First-principles data

Q: What does HSE06 give for Na vacancy in Na2Ba2UO2S4 (P-1) (remark: further charges may be stable)?
A: The transition level ε(1−/0) measured from the VBM is 0.43 eV and the transition level ε(1−/0) measured down from the CBM is 2.13 eV.